| Compound | Symmetry | expt. | Functional | Remark | Formation energy [eV per atom] |
|---|---|---|---|---|---|
| Al$_{2}$TiN$_{3}$ | Pmmn | - | revPBE | doubtful: it includes the strain energy of another functional's geometry | -1.12 |
| MgSiSb$_{2}$ | Pna2$_{1}$ | - | TPSS | - | -0.04 |
| Ba3ZrSn2O9 | P-3m1 | - | PBE | doubtful: it includes the strain energy of another functional's geometry | -2.55 |
| SnO$_{2}$ | P6$_{3}$/mmc | SnO2 (tetragonal, P42/mnm): formation enthalpy = -580.7 kJ/mol, or -2.006 eV/atom (298 K) | MACE-MPA-0 (machine-learned potential) | - | -1.36 |
| RuMoN2 | R-3m | - | WC | doubtful: it includes the strain energy of another functional's geometry | 0.20 |
| CuAgPt$_{2}$ | Fm$\bar{3}$m | - | PBEsol | - | 0.11 |
| NiMn$_{3}$ | Pm$\bar{3}$m | - | PBEsol | doubtful | -0.01 |
| InCuSe | Cmme | - | PBE | - | 0.05 |
| ZrHf$_{2}$Ta$_{3}$Sb$_{2}$ | Pm | - | SevenNet-0 (machine-learned potential) | - | -0.19 |
| ordered Ta$_{0.5}$Nb$_{0.5}$Sb | Cc | - | PET-OMat-S+D3(BJ) (machine-learned potential) | - | -0.08 |
| MnCaAsBr | Pmm2 | - | PBEsol | not the ground state | -0.64 |
| MoNb$_{4}$CN$_{4}$ | R3m | - | PBE | - | -0.72 |
| ordered Na$_{0.5}$Li$_{0.5}$TaSe$_{3}$ | R32 | - | SevenNet-l3i5+D3(BJ) (machine-learned potential) | - | -0.71 |
| LaNbO4 | Cmmm | - | RPBE | doubtful: it includes the strain energy of another functional's geometry | -2.78 |
| Ge$_{2}$SiC$_{3}$ | Cm | - | PBEsol | - | 0.47 |
| Ti$_{3}$MgSr$_{4}$O$_{10}$ | I$\bar{4}$m2 | - | PBE | doubtful: it includes the strain energy of another functional's geometry | -2.75 |
| Al$_{2}$ScLaO$_{6}$ | I$\bar{4}$2m | - | SevenNet-l3i5+D3(BJ) (machine-learned potential) | - | -3.29 |
| In2AuSb3 | Imm2 | - | PBE+D3 | doubtful: it includes the strain energy of another functional's geometry | 0.03 |
| Pb2SbVO6 | Amm2 | - | r2SCAN | doubtful: it includes the strain energy of another functional's geometry | -1.71 |
| Al$_{2}$YScO$_{6}$ | R32 | - | PBE | - | -3.23 |
| Zr$_{2}$Sr$_{3}$O$_{7}$ | I4/mmm | - | r2SCAN | doubtful: it includes the strain energy of another functional's geometry | -3.50 |
| SiAs$_{2}$CSe$_{5}$ | P3m1 | - | PET-OMat-S (machine-learned potential) | doubtful: it includes the strain energy of another functional's geometry | 0.43 |
| ordered PbTi$_{0.5}$Zr$_{0.5}$O$_{3}$ | I4mm | - | PBE | - | -2.39 |
| MoTa$_{2}$GeSi$_{5}$ | Cm | - | PBEsol | - | -0.48 |